{"compound": "Ga3AlN2SbP", "space_group": "Cm", "method": "PET-OMat-S (machine-learned potential)", "bulk modulus [GPa]": 84}
{"compound": "HgAl₂Se₂", "space_group": "No. 166", "method": "LDA", "remark": "doubtful: it relaxed to a cell whose proportions differ from the given one's by over 8%", "volume [Å³/atom]": 25.1}
{"compound": "CaCo2SiGa", "space_group": "I4mm", "system": "on the lattice of CaCo2SiSb", "method": "HSE06", "remark": "without LO-TO splitting", "top optical phonon [cm-1]": 424}
{"compound": "Mg₂PbSe₄", "space_group": "No. 121", "method": "PBEsol", "remark": "doubtful", "mean electronic relative permittivity": 9.213, "long-wavelength refractive index (mean over directions)": 3.035}